Simulation summary

## tetragonal GdTbCu2O2Te2 (P4mm)
r2SCAN results
net magnetic moment excluding Tb 4f moments: 0.00 μB per formula unit